Task: estimate the GGA-PBE result for a (110) slab of TmYBC2 (I4mm).
Answer: DFT-PBE activation barrier Ea for NH3 dissociation from the gas phase 0.00 eV, Ea for NH3* dissociation (PBE) 0.40 eV, transition-state energy for NH3 dissociation (PBE) -0.40 eV, PBE-calculated adsorption energy Ead for molecularly adsorbed NH3 -0.80 eV and PBE final-state energy EFS for NH3 dissociation into adjacent fragments -1.73 eV